Computed values

Formula & Space group & Functional & Remark & Net moment [μB per atom] \\
\hline
tetragonal BaMnBeAs2 & I-4m2 & r2SCAN & - & 0.00 \\
trigonal Ta9B3As5Te2 & P3m1 & r2SCAN+rVV10 & - & 0.00 \\
orthorhombic perovskite LaCrO3 & - & r2SCAN & - & 0.00 \\
monoclinic Cd2P3Cl & C2/c & r2SCANh & - & 0.00 \\
KCu4Se3 & P4/mmm & rev-vdW-DF2 & - & 0.00 \\
orthorhombic BeAl2VO6 & Pnma & r2SCAN+U & the magnetic order is undecided & 0.10 \\
MnFe2Co & F-43m & r2SCAN & - & 2.63 \\
tetragonal La3Zr2N5I2 & I4/mmm & r2SCAN & - & 0.00 \\
tetragonal Rh4CuAl3 & P4/mmm & r2SCAN & - & 0.00 \\
rhombohedral Be2NF & R-3m & r2SCAN & - & 0.00 \\
tetragonal Na2CuAlP2 & P-4m2 & r2SCAN & - & 0.00 \\
rhombohedral Mg5PdO4 & R-3m & PBE & - & 0.00 \\
trigonal ZrOSe & P-3m1 & HSE06+D3 & - & 0.00 \\
iridarsenite (IrAs2) & P2_1/c & r2SCAN & - & 0.00 \\
Y2Hf4O11 & P-1 & PBE & - & 0.00 \\
hexagonal Ba3RhSe5 & P6_3/mcm & r2SCAN & - & 0.00 \\
tetragonal CoPd4Be5 & P4/mmm & r2SCAN & - & 0.00 \\
hexagonal NaCuSe & P6_3mc & r2SCAN & - & 0.00 \\
triclinic Li10Ge5IrO18 & P1 & r2SCAN & - & 0.00 \\
monoclinic Li2Ni3RhO8 & C2/m & r2SCAN+U & - & 0.07 \\
trigonal CuCrF6 & P-31c & r2SCAN+U & - & 0.12 \\
monoclinic ScAlO3 & C2/c & PBE & - & 0.00 \\
tetragonal Sr2MgN2 & I4/mmm & r2SCAN & - & 0.00 \\
monoclinic Na2CoO3 & C2/m & r2SCAN & - & 0.00 \\